Computed values

Crystal; Symmetry; expt.; Method; Result
rhombohedral Si3B4O12; R3; -; DD-r2SCANH; calculated bandgap energy 12.42 eV
orthorhombic UO3; Cmmm; UO3 (orthorhombic): density = 7.29 g/cm³ (printed as relative density); r2SCAN; "mass per unit volume 6.10 g/cm3; E_compound − E_competing phases 57 meV atom⁻¹; cohesive energy of the solid 6.66 eV atom⁻¹"